Simulation summary

crystal & system & functional & remark & result \\
\hline
one vanadium atom on free-standing monolayer 1H-WSe$_2$ with a vacancy of one tungsten and all its six selenium neighbours & TS for passing through the sheet & r2SCAN+rVV10 & - & deformation energy of the sheet 0.65 eV \\
reaction Ni(Me-amd)2(g) + 2 HCHO(g) → Ni(s) + 2 C2H2(g) + 4 HCN(g) + 2 CO(g) + 7 H2(g) & Me-amd: N,N'-dimethylacetamidinate & RPBE//rev-vdW-DF2 & this method missed its lab check, putting depositions too far uphill & electronic reaction energy 10.48 eV; reaction free energy with each gas at 1 bar (200 °C) 0.68 eV; reaction free energy with each gas at 1 bar (300 °C) -0.97 eV; reaction free energy with each gas at 1 bar (400 °C) -2.64 eV \\
breaking of the Si-H bond of SiF$_3$-H by HF$_2$⁻ ions accompanied by NH$_4$⁺ in aqueous solution & 3 additional explicit water molecules, 1 M preassociated etchant, associative pathway & LC-ωPBE-D3(BJ)/SMD//B3LYP-D4 & this method missed its lab check; the change with temperature is unreliable; rough, as its top isn't a saddle & log10 of the Eyring rate per bond in s⁻¹ (80 °C, 1 mol/L of preassociated etchant) 6.7 \\
adsorbate-free monoclinic HfO$_2$($\bar{1}$11) & band of the antisymmetric N-C stretch of CH3 bonded to N (mixed with the rock of CH3 bonded to N; the lower in wavenumber of 2 such; one mode per cell) at the reacting site after the step SiMe2(NMe2)2 → SiMe2(NMe2)* + NMe2*, cell area 1.3 nm² & rev-vdW-DF2 & such values missed their lab check in r2SCAN+rVV10; the product may have lower forms & harmonic wavenumber 1020 cm-1 \\